Q: What does PBEsol+SOC give for ScHf3Ti2 (space group P-62m, #189) (remark: doubtful: it includes the strain energy of another functional's geometry)?
A: The formation energy is 0.03 eV per atom.

Q: What does SevenNet-l3i5+D3(BJ) (machine-learned potential) give for LaSbS2F2 (space group Pmn21, #31)?
A: The formation energy is -2.24 eV per atom.

Q: What does GGA-PBEsol give for K2BaSrI6 (space group R3)?
A: The formation energy is -1.80 eV per atom.

Q: What does HSE06+D3(BJ) give for Pt5S3Se5Te2 (space group P3m1, #156) (remark: doubtful: it relaxed to a cell whose proportions differ from the given one's by over 8%)?
A: The formation energy is -0.45 eV per atom.